{"formula": "zinc-blende carborundum", "case": "Zn dopant on a Si site (ZnSi), 3C polytype, charge +1, spin 3/2, about Td symmetry, nucleus: C with 3 Si at 1.87 Å and 1 Zn at 2.07 Å, with the most spin, mean of 4 alike", "xc": "r²SCAN on HSE06 geometries", "atomic spin population (Voronoi partitioning) [electrons]": 0.394}
{"formula": "monoclinic HfO2", "sg": "P21/c", "case": "Sr on Hf's site next to interstitial Cu, charge 0, spin 1/2, about C1 symmetry, nucleus: Hf with 7 O at 2.04 to 2.29 Å, 3.77 Å from the atom with the most spin", "xc": "r²SCAN on HSE06 geometries", "atomic spin population (Voronoi partitioning) [electrons]": 0.004}